Calculated properties

Formula; Symmetry; experimental value; Functional; Result
Sc4NiCuSi6; Fmm2; -; r2SCAN; "mass density 3.99 g/cm³; signed distance to the hull of all other phases (positive above) 28 meV per atom; cohesive energy 5.09 eV/atom; DOS at EF 0.34 per eV per atom"
Hf3GeC2; P63/mmc, No. 194; -; r2SCAN; "mass density 11.87 g/cm³; signed distance to the hull of all other phases (positive above) -8 meV per atom; cohesive energy 7.35 eV/atom; DOS at EF 0.25 per eV per atom"
rock salt lead(II) selenide; -; density 8.28 g/cm³ (clausthalite, calculated from cell, X-ray), cohesive energy 523 kJ/mol (heats of formation); r2SCAN; "mass density 8.06 g/cm³; signed distance to the hull of all other phases (positive above) -370 meV per atom; cohesive energy 3.35 eV/atom"
MnBO3; C2/c, No. 15; -; r2SCAN; "mass density 4.18 g/cm³; signed distance to the hull of all other phases (positive above) 11 meV per atom; cohesive energy 5.91 eV/atom"
K2Ca2Si2O7; P63/mmc, No. 194; -; r²SCAN+rVV10; "mass density 2.75 g/cm³; signed distance to the hull of all other phases (positive above) 83 meV per atom; cohesive energy 5.69 eV/atom"
indium vanadium oxide In2VO5; Pna21, No. 33; In2VO5 (Pnma): density 6.52 g/cm³ (single crystal, measured density); r²SCAN+U; "mass density 6.39 g/cm³; signed distance to the hull of all other phases (positive above) 0 meV per atom"
Sc6NiTe2; P-62m; -; r2SCAN; "mass density 4.97 g/cm³; signed distance to the hull of all other phases (positive above) -10 meV per atom; cohesive energy 4.45 eV/atom; DOS at EF 1.08 per eV per atom"
Ca2InPN4; Pmn21, No. 31; -; LDA; "mass density 4.26 g/cm³; signed distance to the hull of all other phases (positive above) 155 meV per atom"
Tl2TeS3; Pnma, No. 62; -; r²SCAN+rVV10; "mass density 6.44 g/cm³; signed distance to the hull of all other phases (positive above) -34 meV per atom; cohesive energy 3.02 eV/atom"
calcium tin telluride CaSn3Te4; R-3m, No. 166; -; r²SCAN+rVV10; "mass density 5.86 g/cm³; signed distance to the hull of all other phases (positive above) 32 meV per atom; cohesive energy 3.49 eV/atom"
intermetallic Gd3Al; Pm-3m, No. 221; -; r2SCAN; "mass density 7.45 g/cm³; signed distance to the hull of all other phases (positive above) 37 meV per atom; cohesive energy 4.14 eV/atom; DOS at EF 0.67 per eV per atom"
titanium tantalum nitride TiTaN; P3m1, No. 156; -; r2SCAN; "mass density 10.52 g/cm³; signed distance to the hull of all other phases (positive above) 45 meV per atom; cohesive energy 7.05 eV/atom; DOS at EF 0.26 per eV per atom"
neodymium cobalt carbide Nd2CoC; Immm, No. 71; -; r2SCAN; "mass density 6.50 g/cm³; signed distance to the hull of all other phases (positive above) -24 meV per atom; DOS at EF 0.57 per eV per atom"
Ti4PN2; Cmcm, No. 63; -; r2SCAN; "mass density 5.03 g/cm³; signed distance to the hull of all other phases (positive above) 61 meV per atom; cohesive energy 6.13 eV/atom; DOS at EF 0.60 per eV per atom"
Zr3GeTe3; I4132, No. 214; -; r²SCAN+rVV10; "mass density 6.74 g/cm³; signed distance to the hull of all other phases (positive above) -17 meV per atom; cohesive energy 5.27 eV/atom; DOS at EF 0.39 per eV per atom"
intermetallic TiRh3Zn2; Cmmm, No. 65; -; r2SCAN; "mass density 9.88 g/cm³; signed distance to the hull of all other phases (positive above) -5 meV per atom; cohesive energy 4.73 eV/atom; DOS at EF 0.27 per eV per atom"